Computed values

Compound & Method & Remark & Minimum activation energy for surface diffusion by hopping [eV] \\
\hline
one Mo atom coadsorbed with 0.25 monolayer of S on Ru(0001) & r²SCAN+rVV10 & not checked against measurements; the added element's arrangement is assumed & 0.943 \\